With the Bethe-Salpeter equation (on r²SCAN's bands, from G0W0's gap), we obtain for Ga₂Ge₂O₇ (P2₁/c, #14) a calculated photon energy of the first bright exciton (counted from G0W0's gap) of 5.17 eV.
Calculations on Ba₃GeO₄ (Pmn2₁, #31) with the Bethe-Salpeter equation (on r²SCAN's bands, from G0W0's gap) yield a calculated photon energy of the first bright exciton (counted from G0W0's gap) of 3.54 eV.
With the Bethe-Salpeter equation (on r²SCAN's bands, from G0W0's gap), we obtain for Ca₃Ga₂O₆ (I4/mmm, #139) a calculated photon energy of the first bright exciton (counted from G0W0's gap) of 4.44 eV.
With the Bethe-Salpeter equation (on r²SCAN's bands, from G0W0's gap), we obtain for β-ZnMoO₄ a calculated photon energy of the first bright exciton (counted from G0W0's gap) of 3.20 eV.
With the Bethe-Salpeter equation (on r²SCAN's bands, from G0W0's gap), we obtain for LiNdTi₂O₆ (Pmc2₁, #26) (remark: 4f levels left out) a calculated photon energy of the first bright exciton (counted from G0W0's gap) of 4.50 eV.